DFT results

Calculations on the Na22Sb7S31 (010) surface [P2, no. 3] with DFT (r2SCAN) yield a surface formation energy of 0.24 J/m^2.